First-principles data

BiSb in P4/mmm was studied in PET-OMat-S (machine-learned potential), where its formation energy equals 0.08 eV per atom.
Within PET-OMAD-S (machine-learned potential), ordered Hf0.5Ti0.5Si in Cmmm, no. 65 is found to have a formation energy of -0.55 eV per atom.
Sc3Al5N8 in Cm was studied in PBEsol, where its formation energy equals -1.54 eV per atom.
Zr4Co7Ge6 in Im-3m, no. 229 was studied in PBE+rVV10L (remark: doubtful: it includes the strain energy of another functional's geometry), where its formation energy equals -0.65 eV per atom.
Pb2SnSe4 in Ama2, no. 40 was studied in AM05, where its formation energy equals -0.43 eV per atom.
Within PBE, Co4PtSi10 in C2/m is found to have a formation energy of -0.47 eV per atom.
BAlNP in R3m, no. 160 was studied in PET-OMAD-S (machine-learned potential), where its formation energy equals -0.81 eV per atom.
MgEu4Rh in F-43m was studied in PBE+U, where its formation energy equals -0.21 eV per atom.
SnS2 in Fd-3m, no. 227 was studied in r2SCAN+D3(BJ) (remark: doubtful: it includes the strain energy of another functional's geometry), where its formation energy equals -0.59 eV per atom. Experimentally, SnS2 (P-3m1) has a formation enthalpy of -153.6 kJ/mol (298 K).
Ga3AlP3Sb in Pmm2, no. 25 was studied in PBE+D2 (remark: doubtful: it includes the strain energy of another functional's geometry), where its formation energy equals -0.33 eV per atom.
Sn3S5Se in P3m1, no. 156 was studied in r2SCAN+D3(BJ) (remark: doubtful: it includes the strain energy of another functional's geometry), where its formation energy equals -0.57 eV per atom.
Within LAK, Be3NBi in Pmmm (remark: doubtful: it includes the strain energy of another functional's geometry) is found to have a formation energy of 0.23 eV per atom.
Within MACE-MPA-0 (machine-learned potential), Zr3V2N5 in Immm is found to have a formation energy of -1.39 eV per atom.
Within PBEsol, Ti2ZrMoC4 in C2/m, no. 12 is found to have a formation energy of -0.69 eV per atom.
Within r2SCAN+rVV10, cubic ScPb2TaO6 in Fm-3m (remark: doubtful: it includes the strain energy of another functional's geometry) is found to have a formation energy of -2.66 eV per atom.
Within SevenNet-0 (machine-learned potential), GaMgInO4 in R3m, no. 160 is found to have a formation energy of -2.04 eV per atom.